GGA-PBEsol gives Hf₂Ge [#140] (+4.5% [100] uniaxial strain) a direction-averaged ωp of 3.584 eV, a directionally averaged resistivity–mean free path product of 19.09 10⁻¹⁶ Ω m², an energy relative to the unstrained structure of 24.44 meV per atom and an applied uniaxial stress (σ > 0 for tension) of 9.032 GPa.

GGA-PBEsol gives Sc₃N₂ [#166] a direction-averaged ωp of 3.101 eV, a basal-plane Drude plasma energy ħω_p of 3.614 eV, a ħω_p,c of 1.650 eV, a directionally averaged resistivity–mean free path product of 16.05 10⁻¹⁶ Ω m², a basal-plane ρλ of 11.77 10⁻¹⁶ Ω m² and a ρ × λ parallel to the c axis of 58.87 10⁻¹⁶ Ω m².